DFT results

B_Al complexed with Sc_Al at the (11-20) wall between 180° domains in wurtzite-structured AlN, armchair wall between inversion domains, defect charge 0, coordinates (0.333, 0.667, 0) and (-0.333, 0.333, -0.5) referred to the nonpolar parent cell, one complex in 107 Å² of wall, propagation under a planar-wall constraint
functional: LDA on r2SCAN+rVV10 geometries
remark: not checked against measurements
highest overall climb for the wall to pass the defect (easier direction): 2.054 eV
highest overall climb for the wall to pass the defect (harder direction): 2.143 eV
barrier for the same area of wall without the defect: 1.946 eV

wurtzite GaN with Mg on an Ga site and O on an N site, paired, at the 180° domain wall on (21-30), IDB* model, kink interval 2½ cells, step mechanism: kink motion, charge: 0, sites: (0.333, 0.667, 0) and (-0.333, 0.333, 0) in nonpolar parent cell coordinates, wall area per defect: 87 Å²
functional: PBEsol on r2SCAN+rVV10 geometries
remark: not checked against measurements
highest overall climb for the wall to pass the defect (easier direction): 1.358 eV
highest overall climb for the wall to pass the defect (harder direction): 1.392 eV
barrier for the same area of wall without the defect: 1.095 eV

V_Al–O_N defect pair at the 180° domain wall on the (11-20) plane of wurtzite AlN, armchair wall between inversion domains, defect charge -2, coordinates (0.333, 0.667, 0) and (-0.333, 0.333, 0) referred to the nonpolar parent cell, one complex in 107 Å² of wall, propagation under a planar-wall constraint
functional: HSE06 on r2SCAN+rVV10 geometries
remark: not checked against measurements; uncorrected for its images' field, which can attract the wall
highest overall climb for the wall to pass the defect (easier direction): 2.423 eV
highest overall climb for the wall to pass the defect (harder direction): 2.500 eV

Y substituting for Zr paired with an O vacancy at the 180° domain wall on (100) in polar orthorhombic (Pca2₁) ZrO2, with the tetragonal pattern reversed and the polar layers in register, charge +1, defect at (0, 0, 0) and (-0.25, -0.25, 0.25) of the non-polar parent's cell, 3-fold O site, one defect per 51 Å² of wall, wall moving with oxygen crossing the cation plane
functional: LDA on r2SCAN+rVV10 geometries
remark: not checked against measurements; the wall slides freely from some places; uncorrected for its images' field, which can attract the wall
highest overall climb for the wall to pass the defect (easier direction): 1.120 eV
highest overall climb for the wall to pass the defect (harder direction): 1.165 eV

La substituting for Hf paired with an O vacancy at the 180° domain wall on (100) in polar orthorhombic (Pca2₁) Hf0.5Zr0.5O2, with the tetragonal pattern reversed and the polar layers in register, cations ordered in planes that alternate along c, charge +1, defect at (0, 0, 0) and (0.25, -0.25, 0.25) of the non-polar parent's cell, 3-fold O site, one defect per 51 Å² of wall, wall moving with oxygen crossing the cation plane
functional: PBEsol on r2SCAN+rVV10 geometries
remark: not checked against measurements; the defect changes its form as the wall passes; a layer can be half reversed, so the wall's places are only nominal; the defect's form is only metastable; the wall slides freely from some places; a well on the path isn't counted; uncorrected for its images' field, which can attract the wall
highest overall climb for the wall to pass the defect (easier direction): 1.481 eV
highest overall climb for the wall to pass the defect (harder direction): 1.498 eV

Al in place of Hf paired with a vacancy of O at the 180° domain wall on (010) in polar orthorhombic (Pca21) Hf0.5Zr0.5O2, with the tetragonal pattern kept and the polar layers in register, cations ordered in planes that alternate along c, charge +1, defect at (0, 0, 0) and (0.25, -0.25, 0.25) of the non-polar parent's cell, 3-fold O site, one defect per 53 Å² of wall, wall moving with oxygen staying in its cation tetrahedron
functional: LDA on r2SCAN+rVV10 geometries
remark: not checked against measurements; the defect partly reverses its neighbours; the wall slides freely from some places; only estimated from the clean wall's barrier; uncorrected for its images' field, which can attract the wall
highest overall climb for the wall to pass the defect (easier direction): 0.409 eV
highest overall climb for the wall to pass the defect (harder direction): 1.093 eV

(Sc_Al)₂ complex at the 180° domain wall lying in the (11-20) plane of wurtzite AlN, armchair wall between inversion domains, defect charge 0, coordinates (0.333, 0.667, 0) and (-0.333, 0.333, -0.5) referred to the nonpolar parent cell, one complex in 107 Å² of wall, propagation under a planar-wall constraint
functional: LDA on r2SCAN+rVV10 geometries
remark: not checked against measurements
highest overall climb for the wall to pass the defect (easier direction): 2.078 eV
highest overall climb for the wall to pass the defect (harder direction): 2.099 eV
barrier for the same area of wall without the defect: 1.946 eV

Sc in place of Al paired with O in place of N at the 180° domain wall on (10-10) in wurtzite AlN, the zigzag inversion boundary IDB*, charge +1, defect at (0.333, 0.667, 0) and (-0.333, 0.333, 0) of the non-polar parent's cell, one defect per 185 Å² of wall, wall moving held flat
functional: r2SCAN+rVV10
remark: not checked against measurements; the path didn't fully converge; uncorrected for its images' field, which can attract the wall
highest overall climb for the wall to pass the defect (easier direction): 6.263 eV
highest overall climb for the wall to pass the defect (harder direction): 6.273 eV

Zr_Ti defect at a head-to-tail 90° (101) domain wall in tetragonal PbTiO3, defect charge 0, position (0.5, 0.5, 0.5) in the cell of the nonpolar reference structure, wall area per defect 89 Å²
functional: r2SCAN on r2SCAN+rVV10 geometries
remark: not checked against measurements; a lower bound
highest overall climb for the wall to pass the defect (easier direction): 0.171 eV
highest overall climb for the wall to pass the defect (harder direction): 0.172 eV
barrier for the same area of wall without the defect: 0.047 eV

Al in place of Hf paired with a vacancy of O at the 180° domain wall on (010) in polar orthorhombic (Pca21) HfO2, with the tetragonal pattern kept and the polar layers in register, charge +1, defect at (0, 0, 0) and (-0.25, -0.25, 0.25) of the non-polar parent's cell, 3-fold O site, one defect per 53 Å² of wall, wall moving with oxygen staying in its cation tetrahedron
functional: r2SCAN on r2SCAN+rVV10 geometries
remark: not checked against measurements; the wall slides freely from some places; uncorrected for its images' field, which can attract the wall
highest overall climb for the wall to pass the defect (easier direction): 1.368 eV
highest overall climb for the wall to pass the defect (harder direction): 1.509 eV

Gd-doped 180° (010) domain wall (Gd on the Hf site) in the polar orthorhombic Pca2_1 phase of Hf0.5Zr0.5O2, tetragonal distortion pattern retained, polar layers in registry, cations ordered in alternating (001) planes, q = -1, defect at fractional coordinates (0, 0, 0) of the nonpolar parent, 53 Å² of wall per defect, wall migration without O atoms leaving their cation tetrahedra
functional: PBEsol on r2SCAN+rVV10 geometries
remark: not checked against measurements; uncorrected for its images' field, which can attract the wall
highest overall climb for the wall to pass the defect (easier direction): 0.315 eV
highest overall climb for the wall to pass the defect (harder direction): 0.479 eV

F-doped 180° (100) domain wall (F on the O site) in the polar orthorhombic Pca2_1 phase of HfO2, with the tetragonal pattern reversed and the polar layers in register, charge +1, defect at (0.25, 0.75, 0.25) of the non-polar parent's cell, 3-fold O site, one defect per 51 Å² of wall, wall moving with oxygen crossing the cation plane
functional: HSE06 on r2SCAN+rVV10 geometries
remark: not checked against measurements; the wall slides freely from some places; uncorrected for its images' field, which can attract the wall
highest overall climb for the wall to pass the defect (easier direction): 0.435 eV
highest overall climb for the wall to pass the defect (harder direction): 0.439 eV

Y-doped 180° (010) domain wall (Y on the Hf site) in the polar orthorhombic Pca2_1 phase of HfO2, with the tetragonal pattern kept and the polar layers in register, at -1% biaxial strain across the polar axis, charge -1, defect at (0, 0, 0) of the non-polar parent's cell, one defect per 53 Å² of wall, wall moving with oxygen staying in its cation tetrahedron
functional: HSE06 on r2SCAN+rVV10 geometries
remark: not checked against measurements; uncorrected for its images' field, which can attract the wall
highest overall climb for the wall to pass the defect (easier direction): 0.389 eV
highest overall climb for the wall to pass the defect (harder direction): 0.459 eV

Mg_Al complexed with Hf_Al at the (21-30) wall between 180° domains in wurtzite-structured AlN, IDB* model, kink interval 2½ cells, step mechanism: kink motion, charge: 0, sites: (0.333, 0.667, 0) and (-0.333, 0.333, -0.5) in nonpolar parent cell coordinates, wall area per defect: 82 Å²
functional: r2SCAN+rVV10
remark: not checked against measurements
highest overall climb for the wall to pass the defect (easier direction): 1.119 eV
highest overall climb for the wall to pass the defect (harder direction): 1.234 eV
barrier for the same area of wall without the defect: 1.025 eV

Si in place of Al paired with C in place of N at the 180° domain wall on (21-30) in wurtzite AlN, an IDB* with a kink every 2½ cells, whose step moves those kinks, charge 0, defect at (0.333, 0.667, 0) and (-0.333, 0.333, 0) of the non-polar parent's cell, one defect per 82 Å² of wall
functional: LDA on r2SCAN+rVV10 geometries
remark: not checked against measurements
highest overall climb for the wall to pass the defect (easier direction): 1.404 eV
highest overall climb for the wall to pass the defect (harder direction): 1.473 eV
barrier for the same area of wall without the defect: 0.976 eV

Y in place of Hf at the 180° domain wall on (110) in polar orthorhombic (Pca21) Hf0.5Zr0.5O2, with the tetragonal pattern reversed and the polar layers in register, cations ordered in planes that alternate along c, charge -1, defect at (0, 0, 0) of the non-polar parent's cell, one defect per 74 Å² of wall, wall moving with oxygen crossing the cation plane
functional: PBEsol on r2SCAN+rVV10 geometries
remark: not checked against measurements; depends on the cell's width; uncorrected for its images' field, which can attract the wall
highest overall climb for the wall to pass the defect (easier direction): 0.314 eV
highest overall climb for the wall to pass the defect (harder direction): 0.353 eV

proton bound to O at the head-to-tail 90° domain wall on (101) in tetragonal PbTiO3, defect charge +1, position (0.5, 0, 0.5) in the cell of the nonpolar reference structure, wall area per defect 89 Å²
functional: r2SCAN+rVV10
remark: not checked against measurements; the periodic cell distorts the wall's potential step; uncorrected for its images' field, which can attract the wall; a lower bound
highest overall climb for the wall to pass the defect (easier direction): 0.153 eV
highest overall climb for the wall to pass the defect (harder direction): 0.172 eV

substitutional Gd on the Hf site at the 90° head-to-tail (011) domain wall of orthorhombic Pca2_1 HfO2, domains related by the b/c axis swap (a,c,b), defect charge -1, position (0, 0, 0) in the non-polar parent unit cell, 74 Å² of wall per defect, wall motion without O leaving its cation tetrahedron
functional: HSE06 on r2SCAN+rVV10 geometries
remark: not checked against measurements; the periodic cell distorts the wall's potential step; the wall slides freely from some places; uncorrected for its images' field, which can attract the wall
highest overall climb for the wall to pass the defect (easier direction): 0.239 eV
highest overall climb for the wall to pass the defect (harder direction): 0.278 eV

(Sc_Ga)₂ complex at the 180° domain wall lying in the (21-30) plane of wurtzite GaN, IDB* model, kink interval 2½ cells, step mechanism: kink motion, charge: 0, sites: (0.333, 0.667, 0) and (-0.667, -0.333, 0) in nonpolar parent cell coordinates, wall area per defect: 87 Å²
functional: LDA on r2SCAN+rVV10 geometries
remark: not checked against measurements
highest overall climb for the wall to pass the defect (easier direction): 1.281 eV
highest overall climb for the wall to pass the defect (harder direction): 1.281 eV
barrier for the same area of wall without the defect: 1.146 eV

vacancy of Pb paired with a vacancy of O at the head-to-tail 90° domain wall on (101) in tetragonal PbTiO3, charge 0, defect at (0, 0, 0) and (-0.5, 0, -0.5) of the non-polar parent's cell, one defect per 89 Å² of wall
functional: r2SCAN on r2SCAN+rVV10 geometries
remark: not checked against measurements; a lower bound
highest overall climb for the wall to pass the defect (easier direction): 0.298 eV
highest overall climb for the wall to pass the defect (harder direction): 0.301 eV
barrier for the same area of wall without the defect: 0.047 eV

Sr-doped 180° (100) domain wall (Sr on the Hf site) in the polar orthorhombic Pca2_1 phase of HfO2, tetragonal order retained and polar layers in registry across the DW, defect charge -2, site (0, 0, 0) of the nonpolar reference cell, 1 defect/51 Å² of DW, DW propagation by intra-tetrahedral O displacement
functional: HSE06 on r2SCAN+rVV10 geometries
remark: not checked against measurements; the fixed cell favours places midway through a step; depends on the cell's width; uncorrected for its images' field, which can attract the wall
highest overall climb for the wall to pass the defect (easier direction): 0.500 eV
highest overall climb for the wall to pass the defect (harder direction): 0.507 eV

Si-doped 180° (100) domain wall (Si on the Zr site) in the polar orthorhombic Pca2_1 phase of ZrO2, tetragonal order retained and polar layers in registry across the DW, defect charge 0, site (0, 0, 0) of the nonpolar reference cell, 1 defect/51 Å² of DW, DW propagation by intra-tetrahedral O displacement
functional: r2SCAN on r2SCAN+rVV10 geometries
remark: not checked against measurements; the defect partly reverses its neighbours; the wall slides freely from some places; the fixed cell favours places midway through a step; depends on the cell's width; a well on the path isn't counted; only estimated from the clean wall's barrier
highest overall climb for the wall to pass the defect (easier direction): 0.502 eV
highest overall climb for the wall to pass the defect (harder direction): 0.899 eV

Sc in place of Ga paired with O in place of N at the 180° domain wall on (10-10) in wurtzite GaN, the zigzag inversion boundary IDB*, charge +1, defect at (0.333, 0.667, 0) and (-0.333, 0.333, 0) of the non-polar parent's cell, one defect per 99 Å² of wall, wall moving held flat
functional: HSE06 on r2SCAN+rVV10 geometries
remark: not checked against measurements; the path didn't fully converge; uncorrected for its images' field, which can attract the wall
highest overall climb for the wall to pass the defect (easier direction): 3.695 eV
highest overall climb for the wall to pass the defect (harder direction): 3.712 eV

substitutional N on the O site at the 90° head-to-tail (011) domain wall of orthorhombic Pca2_1 Hf0.5Zr0.5O2, a twin that exchanges b and c, by the operation (a,c,b), cations ordered in planes that alternate along a, charge -1, defect at (0.25, 0.75, 0.75) of the non-polar parent's cell, 3-fold O site, one defect per 75 Å² of wall, wall moving with oxygen staying in its cation tetrahedron
functional: PBEsol on r2SCAN+rVV10 geometries
remark: not checked against measurements; the periodic cell distorts the wall's potential step; the wall slides freely from some places; uncorrected for its images' field, which can attract the wall
highest overall climb for the wall to pass the defect (easier direction): 0.182 eV
highest overall climb for the wall to pass the defect (harder direction): 0.212 eV